First-principles data

Within r2SCAN+rVV10, Ge-substituted 2H-MoSe2 (P63/mmc, 2.08% of Se replaced, N_Ge = 6.7×10²⁰ cm⁻³) (undoped r2SCAN+rVV10 cell shape and volume, layered bulk with periodically placed neutral dopants) (remark: not checked against measurements) is found to have a mean linear lattice strain if the cell were freed of -0.035 %, a lattice strain along c if the cell were freed of -0.682 %, a lattice strain perpendicular to c if the cell were freed of 0.288 %, a linear lattice strain per dopant density of -0.53 Å³ and a theoretical change in the band gap from the dopants' lattice strain alone of -0.039 eV.
Within DFT (r2SCAN), Ca-substituted InP (F-43m, 1.56% Ca occupancy on the In site, 3.1×10²⁰ cm⁻³) (periodic impurities in the neutral charge state, lattice vectors from r2SCAN+rVV10 before doping) (remark: not checked against measurements) is found to have a mean linear lattice strain if the cell were freed of 0.128 %, a linear lattice strain per dopant density of 4.16 Å³ and a theoretical change in the band gap from the dopants' lattice strain alone of -0.022 eV.
Nb-doped HfS2 (P3̅m1), 11.1% Nb_Hf, 1.7×10²¹ cm⁻³ (undoped r2SCAN+rVV10 cell shape and volume, layered bulk with periodically placed neutral dopants) was studied in r2SCAN+rVV10 (remark: not checked against measurements), where its mean linear lattice strain if the cell were freed equals -0.382 %, its lattice strain along c if the cell were freed equals -0.052 %, its lattice strain perpendicular to c if the cell were freed equals -0.546 %, its linear lattice strain per dopant density equals -2.30 Å³ and its theoretical change in the band gap from the dopants' lattice strain alone equals -0.040 eV.
2H-WSe2 (P63/mmc) with Zr on 4.17% of the W sites (6.7×10²⁰ cm⁻³) (bulk layered crystal, periodic array of neutral dopants, at the undoped r2SCAN+rVV10 lattice) was studied in r2SCAN+rVV10 (remark: not checked against measurements; rough, as the carriers share unlike valleys), where its mean linear lattice strain if the cell were freed equals 0.170 %, its lattice strain along c if the cell were freed equals -0.745 %, its lattice strain perpendicular to c if the cell were freed equals 0.627 %, its linear lattice strain per dopant density equals 2.53 Å³ and its theoretical change in the band gap from the dopants' lattice strain alone equals -0.042 eV.